Simulation summary

Compound; Symmetry; System; Theory; Remark; Result
orthorhombic Be2CdS2Se; Imm2, orthorhombic; +1.6% strain applied along the [100] axis; r²SCAN; -; "strain energy per atom 1.559 meV/atom; uniaxial stress σ (positive in tension) 1.681 GPa"
NiCuP2; P-3m1; -; DFT-LDA; -; "DOS within ~0.2 eV of E_F 0.343 states/eV per atom; mean magnitude of the group velocity on the Fermi surface 6.565 10⁵ m/s"
orthorhombic SnCs2Sb2; Ibam, orthorhombic; -; DFT-LDA; -; formation energy from the elements -0.42 eV atom⁻¹
TaNbMo2C3; R3m; -; r²SCAN; -; cell volume per atom 11.8 Å³ per atom
trigonal Al3Ga2InN6; P3m1, trigonal; -; GGA-PBEsol; -; cell volume per atom 11.6 Å³ per atom
Ir3Zn; P4/mmm; -; GGA-PBEsol; -; "DOS within ~0.2 eV of E_F 0.665 states/eV per atom; mean magnitude of the group velocity on the Fermi surface 5.249 10⁵ m/s; shear modulus (VRH average) 142.3 GPa; VRH Young's modulus 365.7 GPa; elastic stiffness c11 569.1 GPa; elastic stiffness c12 125.6 GPa"
tetragonal SnGa2ZnN4; I-42m, tetragonal; -; HSE; -; calculated E_gap 1.91 eV
Nb8Ag; I4/mmm; +0.5% biaxial strain in the (001) plane; r²SCAN; without LO-TO splitting; highest Γ-point phonon frequency 224 1/cm